Calculated properties

At the r²SCAN-D4/SMD//B3LYP-D4 level, the hydrolysis of the Si–O bond of Si(CH3)3-OSi(CH3)3 in aqueous solution (3 further explicit waters, in pure water, direct path with no adduct) (remark: this method missed its lab check) shows a Gibbs energy of the reactant complex relative to the separated reactants (25 °C) of 19.0 kJ/mol, a Gibbs energy of the transition state relative to the separated reactants (Si-O forms, Si-O breaks and 4 H transfers, 25 °C) of 150.0 kJ/mol and a Gibbs energy of the product complex relative to the separated reactants (25 °C) of 25.1 kJ/mol.
At the LC-ωPBE-D3(BJ)/SMD//B3LYP-D4 level, the aqueous oxidation of the Ge-Ge bond of GeH3-GeH3 (a cluster model of germanium) by H2O2 (3 further explicit waters, etchant at 1 mol/L, one-step oxidation) (remark: this method missed its lab check) shows a Gibbs energy of the reactant complex relative to the separated reactants (25 °C) of 28.6 kJ/mol, a Gibbs energy of the transition state relative to the separated reactants (2 Ge-O bonds form, Ge-Ge breaks, O-O breaks and 4 H transfers, 25 °C) of 213.0 kJ/mol and a Gibbs energy of the product complex relative to the separated reactants (25 °C) of -328.1 kJ/mol.
At the LC-ωPBE-D3(BJ)/SMD//B3LYP-D4 level, the aqueous cleavage of the Si-N bond of Si(NH2)(OH)2-N(SiH3)2 (a cluster model of silicon nitride) by HF with H3O⁺ (3 further explicit waters, etchant at 1 mol/L, its parts already together, associative path) (remark: this method missed its lab check) shows a Gibbs energy of the reactant complex relative to the separated reactants (25 °C) of -13.8 kJ/mol, a Gibbs energy of the first transition state relative to the separated reactants (Si-F forms and H transfer, 25 °C) of -1.4 kJ/mol, a Gibbs energy of the first intermediate relative to the separated reactants (adduct, 25 °C) of -39.5 kJ/mol, a Gibbs energy of the second transition state relative to the separated reactants (H transfer, 25 °C) of -16.6 kJ/mol, a Gibbs energy of the second intermediate relative to the separated reactants (adduct, 25 °C) of -48.7 kJ/mol and a Gibbs energy of the third transition state relative to the separated reactants (Si-N breaks, 25 °C) of -29.3 kJ/mol.
According to ωB97M-V/SMD//B3LYP-D4, the aqueous reaction of [B(OH)2F-F]⁻ with H3O⁺ that splits the B-F bond by acid hydrolysis (3 further explicit waters, etchant at 1 mol/L, dissociative path) (remark: this method missed its lab check) has a Gibbs energy of the reactant complex relative to the separated reactants (25 °C) of -1.1 kJ/mol, a Gibbs energy of the first transition state relative to the separated reactants (B-F breaks and H transfer, 25 °C) of 46.1 kJ/mol, a Gibbs energy of the intermediate relative to the separated reactants (with the bond broken and nothing in its place, 25 °C) of 24.5 kJ/mol, a Gibbs energy of the second transition state relative to the separated reactants (B-O forms, 25 °C) of 46.1 kJ/mol and a Gibbs energy of the product complex relative to the separated reactants (25 °C) of 22.1 kJ/mol.
At the DLPNO-CCSD(T)/CBS//B3LYP-D4 plus ωB97M-V/SMD solvation level, aqueous-phase scission of the indium–phosphorus bond in In(OH)2(H2O)-PH2 (a molecular model for InP) by HF (no further explicit waters, etchant at 1 mol/L, a path on which the metal first binds the new group) (remark: this method missed its lab check; includes the metal's uptake of water; the metal may hold too few waters) shows a Gibbs energy of the reactant complex relative to the separated reactants (25 °C) of -17.4 kJ/mol, a Gibbs energy of the first transition state relative to the separated reactants (2 H transfers, 25 °C) of 69.0 kJ/mol, a Gibbs energy of the first intermediate relative to the separated reactants (with the bond whole and no new group other than water on the metal, 25 °C) of 24.0 kJ/mol, a Gibbs energy of the second transition state relative to the separated reactants (In-F forms and H transfer, 25 °C) of 51.6 kJ/mol, a Gibbs energy of the second intermediate relative to the separated reactants (with the bond whole and a new group other than water on the metal, 25 °C) of -5.3 kJ/mol and a Gibbs energy of the third transition state relative to the separated reactants (In-P breaks, 25 °C) of 12.7 kJ/mol.
At the r²SCAN-D4/SMD//B3LYP-D4 level, the cleavage of the Si–Ge bond by aqueous F⁻ in the SiH2F-GeH3 cluster model of SiGe (3 further explicit waters, etchant at 1 mol/L, associative path) (remark: this method missed its lab check) shows a Gibbs energy of the reactant complex relative to the separated reactants (25 °C) of 37.8 kJ/mol, a Gibbs energy of the first intermediate relative to the separated reactants (adduct, 25 °C) of 0.0 kJ/mol, a Gibbs energy of the second intermediate relative to the separated reactants (adduct, 25 °C) of 38.0 kJ/mol, a Gibbs energy of the third transition state relative to the separated reactants (Si-Ge breaks, 25 °C) of 45.7 kJ/mol, a Gibbs energy of the third intermediate relative to the separated reactants (with the bond broken and a new group on the center, 25 °C) of 19.6 kJ/mol and a Gibbs energy of the fourth transition state relative to the separated reactants (H transfer, 25 °C) of 16.6 kJ/mol.
According to PBE0-D3(BJ)/SMD//B3LYP-D4, the aqueous cleavage of the Ge-O bond of Ge(OH)3-OSi(OH)3 (a cluster model of SiGe's oxide) by HF (3 further explicit waters, etchant at 1 mol/L, associative path) (remark: this method missed its lab check) has a Gibbs energy of the reactant complex relative to the separated reactants (25 °C) of 5.4 kJ/mol, a Gibbs energy of the first transition state relative to the separated reactants (Ge-F forms, 25 °C) of 28.3 kJ/mol, a Gibbs energy of the first intermediate relative to the separated reactants (adduct, 25 °C) of 12.4 kJ/mol, a Gibbs energy of the second transition state relative to the separated reactants (H transfer, 25 °C) of 14.9 kJ/mol, a Gibbs energy of the second intermediate relative to the separated reactants (adduct, 25 °C) of 16.3 kJ/mol and a Gibbs energy of the third transition state relative to the separated reactants (Ge-O breaks, 25 °C) of 24.4 kJ/mol.
At the ωB97M-V/C-PCM//B3LYP-D4 level, the aqueous Si(OSiH3)2(NH2)-NHSiH3 + HF reaction (Si–N cleavage, silicon oxynitride cluster model) (3 further explicit waters, etchant at 1 mol/L, associative path) (remark: this method missed its lab check) shows a Gibbs energy of the reactant complex relative to the separated reactants (25 °C) of 22.7 kJ/mol, a Gibbs energy of the first transition state relative to the separated reactants (Si-F forms, 25 °C) of 30.6 kJ/mol, a Gibbs energy of the first intermediate relative to the separated reactants (adduct, 25 °C) of -17.7 kJ/mol, a Gibbs energy of the second transition state relative to the separated reactants (Si-O forms, 25 °C) of 14.3 kJ/mol, a Gibbs energy of the second intermediate relative to the separated reactants (adduct, 25 °C) of 7.9 kJ/mol and a Gibbs energy of the third transition state relative to the separated reactants (2 H transfers, 25 °C) of 34.4 kJ/mol.
At the ωB97M-V/C-PCM//B3LYP-D4 level, the aqueous oxidation of the Si-As bond of SiH2(OH)-AsH2 (a cluster model of arsenic-doped silicon) by HO2⁻ (3 further explicit waters, etchant at 1 mol/L, multistep oxidation) (remark: this method missed its lab check) shows a Gibbs energy of the reactant complex relative to the separated reactants (25 °C) of -16.5 kJ/mol, a Gibbs energy of the first transition state relative to the separated reactants (Si-O forms, 25 °C) of 16.7 kJ/mol, a Gibbs energy of the intermediate relative to the separated reactants (adduct, 25 °C) of -22.3 kJ/mol, a Gibbs energy of the second transition state relative to the separated reactants (As-O forms, Si-As breaks, O-O breaks and H transfer, 25 °C) of 12.1 kJ/mol and a Gibbs energy of the product complex relative to the separated reactants (25 °C) of -381.5 kJ/mol.
According to PBE0-D3(BJ)/SMD//B3LYP-D4, Si–O bond cleavage in Si(OSiH3)2F-OSiH3 (a cluster model of SiO2) by H2PO4⁻ in aqueous solution (3 further explicit waters, etchant at 1 mol/L, associative path) (remark: this method missed its lab check) has a Gibbs energy of the reactant complex relative to the separated reactants (25 °C) of 34.8 kJ/mol, a Gibbs energy of the intermediate relative to the separated reactants (adduct, 25 °C) of 22.2 kJ/mol, a Gibbs energy of the second transition state relative to the separated reactants (Si-O breaks and H transfer, 25 °C) of 40.9 kJ/mol and a Gibbs energy of the product complex relative to the separated reactants (25 °C) of 19.3 kJ/mol.
At the PBE0-D3(BJ)/SMD//B3LYP-D4 level, aqueous Si–Br bond cleavage in SiH3-Br by H2O with the assistance of HF (3 further explicit waters, etchant at 1 mol/L, associative path) (remark: this method missed its lab check) shows a Gibbs energy of the reactant complex relative to the separated reactants (25 °C) of 29.3 kJ/mol, a Gibbs energy of the intermediate relative to the separated reactants (adduct, 25 °C) of 14.3 kJ/mol, a Gibbs energy of the second transition state relative to the separated reactants (Si-Br breaks and 2 H transfers, 25 °C) of 14.3 kJ/mol and a Gibbs energy of the product complex relative to the separated reactants (25 °C) of -12.2 kJ/mol.
According to ωB97M-V/C-PCM//B3LYP-D4, the aqueous cleavage of the Si-O bond of Si(CH3)2(CH2OC(O)(C(CH3)(=CH2)))-OCH2CH3 by OH⁻ (3 further explicit waters, etchant at 1 mol/L, associative path) (remark: this method missed its lab check) has a Gibbs energy of the reactant complex relative to the separated reactants (25 °C) of 35.7 kJ/mol, a Gibbs energy of the first transition state relative to the separated reactants (Si-O forms and H transfer, 25 °C) of 59.1 kJ/mol, a Gibbs energy of the intermediate relative to the separated reactants (adduct, 25 °C) of 44.5 kJ/mol, a Gibbs energy of the second transition state relative to the separated reactants (Si-O breaks, 25 °C) of 58.4 kJ/mol and a Gibbs energy of the product complex relative to the separated reactants (25 °C) of -5.1 kJ/mol.
At the PBE0-D3(BJ)/SMD//B3LYP-D4 level, aqueous-phase scission of the silicon–oxygen bond in Si(OSiH3)3-OH (a molecular model for SiO2) by H2SO4 (3 further explicit waters, etchant at 1 mol/L, its parts already together, associative path) (remark: this method missed its lab check) shows a Gibbs energy of the reactant complex relative to the separated reactants (25 °C) of 18.7 kJ/mol, a Gibbs energy of the first transition state relative to the separated reactants (Si-O forms and H transfer, 25 °C) of 80.0 kJ/mol, a Gibbs energy of the intermediate relative to the separated reactants (adduct, 25 °C) of 69.8 kJ/mol, a Gibbs energy of the second transition state relative to the separated reactants (Si-O breaks and H transfer, 25 °C) of 71.8 kJ/mol and a Gibbs energy of the product complex relative to the separated reactants (25 °C) of 17.4 kJ/mol.
According to PBE0-D3(BJ)/SMD//B3LYP-D4, Si-O bond breaking by OH⁻ in the water-solvated Si(CH3)2(OH)-OSi(OH)3 cluster model of a low-permittivity organosilicate (3 further explicit waters, etchant at 1 mol/L, associative path) (remark: this method missed its lab check) has a Gibbs energy of the reactant complex relative to the separated reactants (25 °C) of -25.9 kJ/mol, a Gibbs energy of the first transition state relative to the separated reactants (Si-O forms, 25 °C) of 49.9 kJ/mol, a Gibbs energy of the intermediate relative to the separated reactants (adduct, 25 °C) of 43.5 kJ/mol, a Gibbs energy of the second transition state relative to the separated reactants (Si-O breaks, 25 °C) of 60.7 kJ/mol and a Gibbs energy of the product complex relative to the separated reactants (25 °C) of -8.1 kJ/mol.
At the ωB97M-V/SMD//B3LYP-D4 level, Si–Ge bond cleavage in SiH(SiH3)2-GeH3 (a cluster model of SiGe) by HF2⁻ in aqueous solution (3 further explicit waters, etchant at 1 mol/L, associative path) (remark: this method missed its lab check) shows a Gibbs energy of the reactant complex relative to the separated reactants (25 °C) of 30.4 kJ/mol, a Gibbs energy of the first transition state relative to the separated reactants (Si-F forms, 25 °C) of 62.9 kJ/mol, a Gibbs energy of the intermediate relative to the separated reactants (adduct, 25 °C) of 59.3 kJ/mol, a Gibbs energy of the second transition state relative to the separated reactants (Si-Ge breaks and 2 H transfers, 25 °C) of 111.6 kJ/mol and a Gibbs energy of the product complex relative to the separated reactants (25 °C) of -36.4 kJ/mol.
At the PBE0-D3(BJ)/SMD//B3LYP-D4 level, the aqueous cleavage of the B-O bond of [B(OH)F2-OSiH3]⁻ (a cluster model of borosilicate glass) by HF with H3O⁺ (3 further explicit waters, etchant at 1 mol/L, its parts already together, dissociative path) (remark: this method missed its lab check) shows a Gibbs energy of the reactant complex relative to the separated reactants (25 °C) of -7.0 kJ/mol, a Gibbs energy of the first transition state relative to the separated reactants (B-O breaks and 2 H transfers, 25 °C) of 40.6 kJ/mol, a Gibbs energy of the intermediate relative to the separated reactants (with the bond broken and nothing in its place, 25 °C) of 34.1 kJ/mol and a Gibbs energy of the product complex relative to the separated reactants (25 °C) of -20.4 kJ/mol.
At the ωB97M-V/C-PCM//B3LYP-D4 level, the aqueous cleavage of the In-P bond of In(OH)2(H2O)-PH2 (a cluster model of InP) by OH⁻ (3 further explicit waters, etchant at 1 mol/L, hydrolysis) (remark: this method missed its lab check; includes the metal's uptake of water; the metal may hold too few waters) shows a Gibbs energy of the reactant complex relative to the separated reactants (25 °C) of -59.0 kJ/mol, a Gibbs energy of the first transition state relative to the separated reactants (In-O forms and In-P breaks, 25 °C) of 68.1 kJ/mol, a Gibbs energy of the intermediate relative to the separated reactants (with the bond broken and no new group other than water on the metal, 25 °C) of 44.8 kJ/mol, a Gibbs energy of the second transition state relative to the separated reactants (H transfer, 25 °C) of 49.3 kJ/mol and a Gibbs energy of the product complex relative to the separated reactants (25 °C) of -19.4 kJ/mol.
At the PBE0-D3(BJ)/SMD//B3LYP-D4 level, the scission by HF(aq) with CH3COOH(aq) of the Si–N bond in the Si(NHSiH3)2F-NHSiH3 cluster model of SiN_x (3 further explicit waters, etchant at 1 mol/L, its parts already together, associative path) (remark: this method missed its lab check) shows a Gibbs energy of the reactant complex relative to the separated reactants (25 °C) of 26.4 kJ/mol, a Gibbs energy of the first transition state relative to the separated reactants (Si-F forms, 25 °C) of 47.9 kJ/mol, a Gibbs energy of the first intermediate relative to the separated reactants (adduct, 25 °C) of 24.8 kJ/mol, a Gibbs energy of the second intermediate relative to the separated reactants (adduct, 25 °C) of -6.6 kJ/mol, a Gibbs energy of the third intermediate relative to the separated reactants (adduct, 25 °C) of -5.3 kJ/mol and a Gibbs energy of the third transition state relative to the separated reactants (Si-N breaks, 25 °C) of 8.2 kJ/mol.
According to ωB97M-V/C-PCM//B3LYP-D4, Si nitride Si-N scission by H3PO4 (Si(NH2)(OH)2-NH2 cluster, aqueous phase) (3 further explicit waters, etchant at 1 mol/L, associative path) (remark: this method missed its lab check) has a Gibbs energy of the reactant complex relative to the separated reactants (25 °C) of -17.6 kJ/mol, a Gibbs energy of the first transition state relative to the separated reactants (Si-O forms, 25 °C) of 4.0 kJ/mol, a Gibbs energy of the first intermediate relative to the separated reactants (adduct, 25 °C) of -29.9 kJ/mol, a Gibbs energy of the second transition state relative to the separated reactants (2 H transfers, 25 °C) of -13.3 kJ/mol, a Gibbs energy of the second intermediate relative to the separated reactants (adduct, 25 °C) of -59.7 kJ/mol and a Gibbs energy of the third transition state relative to the separated reactants (Si-N breaks, 25 °C) of -29.6 kJ/mol.
At the r²SCAN-D4/SMD//B3LYP-D4 level, the cleavage of the Si–O bond by aqueous F⁻ in the Si(OSiH3)3-OSiH3 cluster model of SiO2 (3 further explicit waters, etchant at 1 mol/L, associative path) (remark: this method missed its lab check) shows a Gibbs energy of the reactant complex relative to the separated reactants (25 °C) of 42.6 kJ/mol, a Gibbs energy of the intermediate relative to the separated reactants (adduct, 25 °C) of 26.2 kJ/mol, a Gibbs energy of the second transition state relative to the separated reactants (Si-O breaks, 25 °C) of 74.1 kJ/mol and a Gibbs energy of the product complex relative to the separated reactants (25 °C) of 33.8 kJ/mol.
According to ωB97M-V/C-PCM//B3LYP-D4, the aqueous cleavage of the Si-Si bond of Si(BH3⁻)(SiH3)(OH)-SiH3 (a cluster model of silicon with boron) by HF (3 further explicit waters, etchant at 1 mol/L, direct path with no adduct) (remark: this method missed its lab check) has a Gibbs energy of the reactant complex relative to the separated reactants (25 °C) of 17.3 kJ/mol, a Gibbs energy of the first transition state relative to the separated reactants (Si-F forms, Si-Si breaks and 2 H transfers, 25 °C) of 103.6 kJ/mol, a Gibbs energy of the intermediate relative to the separated reactants (with the bond broken and a new group on the center, 25 °C) of 67.7 kJ/mol and a Gibbs energy of the product complex relative to the separated reactants (25 °C) of -95.8 kJ/mol.
At the ωB97M-V/SMD//B3LYP-D4 level, acid hydrolysis of the Ga–As bond in the GaAs cluster model GaCl2(H2O)-AsH2 by aqueous H3O⁺ (3 further explicit waters, etchant at 1 mol/L, hydrolysis) (remark: this method missed its lab check; includes the metal's uptake of water; the metal may hold too few waters) shows a Gibbs energy of the reactant complex relative to the separated reactants (25 °C) of 27.1 kJ/mol, a Gibbs energy of the first transition state relative to the separated reactants (H transfer, 25 °C) of 66.6 kJ/mol, a Gibbs energy of the intermediate relative to the separated reactants (with the bond whole and no new group other than water on the metal, 25 °C) of 32.1 kJ/mol and a Gibbs energy of the product complex relative to the separated reactants (25 °C) of 19.0 kJ/mol.
According to LC-ωPBE-D3(BJ)/SMD//B3LYP-D4, Si–Ge bond oxidation by H2O2 in aqueous solution for the Si(OSiH3)2(GeH3)-GeH3 cluster model of SiGe beneath its native oxide (3 further explicit waters, etchant at 1 mol/L, multistep oxidation) (remark: this method missed its lab check) has a Gibbs energy of the reactant complex relative to the separated reactants (25 °C) of 32.6 kJ/mol, a Gibbs energy of the intermediate relative to the separated reactants (adduct, 25 °C) of 74.1 kJ/mol, a Gibbs energy of the second transition state relative to the separated reactants (Ge-O forms, Si-Ge breaks, O-O breaks and 2 H transfers, 25 °C) of 119.6 kJ/mol and a Gibbs energy of the product complex relative to the separated reactants (25 °C) of -441.3 kJ/mol.
At the r²SCAN-D4/SMD//B3LYP-D4 level, aqueous-phase scission of the scandium–oxygen bond in Sc(OH)2(H2O)-OSc(OH)2(H2O) (a molecular model for Sc2O3) by HF (3 further explicit waters, etchant at 1 mol/L, a path on which the metal first binds the new group) (remark: this method missed its lab check; includes the metal's uptake of water; the metal may hold too few waters; forms with a further bridge, which can be much lower, were left out) shows a Gibbs energy of the reactant complex relative to the separated reactants (25 °C) of -75.9 kJ/mol, a Gibbs energy of the first transition state relative to the separated reactants (Sc-F forms, 25 °C) of -47.0 kJ/mol, a Gibbs energy of the first intermediate relative to the separated reactants (with the bond whole and a new group other than water on the metal, 25 °C) of -116.8 kJ/mol, a Gibbs energy of the second transition state relative to the separated reactants (2 H transfers, 25 °C) of -85.4 kJ/mol, a Gibbs energy of the second intermediate relative to the separated reactants (with the bond whole and a new group other than water on the metal, 25 °C) of -81.0 kJ/mol and a Gibbs energy of the third transition state relative to the separated reactants (Sc-O breaks, 25 °C) of -68.4 kJ/mol.